Calculated properties

Formula	Symmetry	Method	Result
M'-YTaO4	P2/c	a calculation of effective masses (r2SCAN on HSE06's structure, without spin-orbit coupling)	effective hole mass mh* along the direction of smallest mass 1.41 mₑ; hole effective mass in the heaviest direction 5.63 mₑ; energy separation to the next band at the valence band maximum 0.14 eV; minimum interband spacing to the next-higher band over near-edge electron states 0.12 eV; minimum energy spacing between the highest and second-highest valence bands near the band edge 0.08 eV
NbBaO2N	Pmc2_1, no. 26	a calculation of effective masses (r2SCAN on HSE06's structure, without spin-orbit coupling)	effective hole mass mh* along the direction of smallest mass 0.64 mₑ; energy separation to the next band at the valence band maximum 1.05 eV; minimum interband spacing to the next-higher band over near-edge electron states 0.19 eV; minimum energy spacing between the highest and second-highest valence bands near the band edge 0.39 eV; mean m* of the heavier charge carrier (r²SCAN) 1.28 mₑ
Be2MgN2	P-3m1, no. 164	a calculation of effective masses (r2SCAN on HSE06's structure, without spin-orbit coupling)	effective hole mass mh* along the direction of smallest mass 1.02 mₑ; hole effective mass in the heaviest direction 2.89 mₑ; energy separation to the next band at the valence band maximum 0.00 eV; minimum interband spacing to the next-higher band over near-edge electron states 2.06 eV; minimum energy spacing between the highest and second-highest valence bands near the band edge 0.00 eV
ordered ZnGeSb0.5P1.5	C2, no. 5	a calculation of effective masses (r2SCAN on HSE06's structure, without spin-orbit coupling)	effective hole mass mh* along the direction of smallest mass 0.35 mₑ; hole effective mass in the heaviest direction 0.40 mₑ; energy separation to the next band at the valence band maximum 0.06 eV; minimum interband spacing to the next-higher band over near-edge electron states 0.26 eV; minimum energy spacing between the highest and second-highest valence bands near the band edge 0.01 eV; mean m* of the heavier charge carrier (r²SCAN) 0.37 mₑ
ThCdAsN	P4/nmm	a calculation of effective masses (r2SCAN on HSE06's structure, without spin-orbit coupling)	effective hole mass mh* along the direction of smallest mass 0.27 mₑ; hole effective mass in the heaviest direction 0.55 mₑ; energy separation to the next band at the valence band maximum 0.00 eV; minimum interband spacing to the next-higher band over near-edge electron states 0.12 eV; minimum energy spacing between the highest and second-highest valence bands near the band edge 0.00 eV; mean m* of the heavier charge carrier (r²SCAN) 0.33 mₑ
PbLa2Se4	I-42d	a calculation of effective masses (r2SCAN on HSE06's structure, without spin-orbit coupling)	effective hole mass mh* along the direction of smallest mass 1.17 mₑ; hole effective mass in the heaviest direction 5.88 mₑ; energy separation to the next band at the valence band maximum 0.17 eV; minimum interband spacing to the next-higher band over near-edge electron states 0.39 eV; minimum energy spacing between the highest and second-highest valence bands near the band edge 0.00 eV; abs(Ec↑ − Ec↓) 0.00 eV
Cd2SiO4 (cadmium orthosilicate)	Fddd, no. 70	a calculation of effective masses (r2SCAN on HSE06's structure, without spin-orbit coupling)	effective hole mass mh* along the direction of smallest mass 3.19 mₑ; hole effective mass in the heaviest direction 4.45 mₑ; energy separation to the next band at the valence band maximum 0.11 eV; minimum interband spacing to the next-higher band over near-edge electron states 3.61 eV; minimum energy spacing between the highest and second-highest valence bands near the band edge 0.00 eV
TaBiSrBaO6	P2_1, no. 4	r²SCAN	effective hole mass mh* along the direction of smallest mass 0.67 mₑ; hole effective mass in the heaviest direction 1.31 mₑ; density of states effective mass of holes mdh 1.78 mₑ; energy separation to the next band at the valence band maximum 0.00 eV; minimum energy spacing between the highest and second-highest valence bands near the band edge 0.00 eV; absolute VBM offset between spin channels 0.00 eV
orthorhombic indium monosulfide	-	r²SCAN	effective hole mass mh* along the direction of smallest mass 0.29 mₑ; hole effective mass in the heaviest direction 0.87 mₑ; energy separation to the next band at the valence band maximum 0.97 eV; minimum interband spacing to the next-higher band over near-edge electron states 0.64 eV; minimum vertical separation between the two highest valence bands near the VBM (r2SCAN) 0.57 eV
Na2SiO3	Cmc21	a calculation of effective masses (r2SCAN on HSE06's structure, without spin-orbit coupling)	effective hole mass mh* along the direction of smallest mass 3.98 mₑ; hole effective mass in the heaviest direction 5.55 mₑ; energy separation to the next band at the valence band maximum 0.00 eV; minimum interband spacing to the next-higher band over near-edge electron states 3.98 eV; minimum energy spacing between the highest and second-highest valence bands near the band edge 0.00 eV
Na2GeTeO6	R3, no. 146	a calculation of effective masses (r2SCAN on HSE06's structure, without spin-orbit coupling)	effective hole mass mh* along the direction of smallest mass 13.66 mₑ; hole effective mass in the heaviest direction 34.38 mₑ; energy separation to the next band at the valence band maximum 0.16 eV; minimum interband spacing to the next-higher band over near-edge electron states 3.21 eV; minimum energy spacing between the highest and second-highest valence bands near the band edge 0.01 eV
HgAl2S4	I-4	a calculation of effective masses (r2SCAN on HSE06's structure, without spin-orbit coupling)	effective hole mass mh* along the direction of smallest mass 2.29 mₑ; hole effective mass in the heaviest direction 2.37 mₑ; energy separation to the next band at the valence band maximum 0.34 eV; minimum vertical separation between the two lowest conduction bands near the CBM (r2SCAN) 1.45 eV; minimum energy spacing between the highest and second-highest valence bands near the band edge 0.17 eV; abs(Ec↑ − Ec↓) 0.00 eV
ZrCd3Se2Cl6	P2, no. 3	a calculation of effective masses (r2SCAN on HSE06+D3's structure, without spin-orbit coupling)	effective hole mass mh* along the direction of smallest mass 0.35 mₑ; energy separation to the next band at the valence band maximum 0.08 eV; minimum interband spacing to the next-higher band over near-edge electron states 0.26 eV; minimum energy spacing between the highest and second-highest valence bands near the band edge 0.03 eV; abs(Ec↑ − Ec↓) 0.00 eV; absolute VBM offset between spin channels 0.00 eV
β-AlGaO3	-	a calculation of effective masses (r2SCAN on HSE06's structure, without spin-orbit coupling)	effective hole mass mh* along the direction of smallest mass 2.20 mₑ; hole effective mass in the heaviest direction 6.74 mₑ; energy separation to the next band at the valence band maximum 0.68 eV; minimum interband spacing to the next-higher band over near-edge electron states 2.22 eV; minimum energy spacing between the highest and second-highest valence bands near the band edge 0.32 eV
alpha-zirconium nitride bromide	-	r2SCAN+D4	effective hole mass mh* along the direction of smallest mass 0.41 mₑ; hole effective mass in the heaviest direction 14.77 mₑ; energy separation to the next band at the valence band maximum 0.50 eV; average in-plane electron effective mass 0.35 mₑ
Cu2ZrS3	Pmma	r²SCAN	effective hole mass mh* along the direction of smallest mass 0.24 mₑ; hole effective mass in the heaviest direction 1.26 mₑ; density of states effective mass of holes mdh 0.62 mₑ; energy separation to the next band at the valence band maximum 0.17 eV; minimum energy spacing between the highest and second-highest valence bands near the band edge 0.09 eV; absolute VBM offset between spin channels 0.00 eV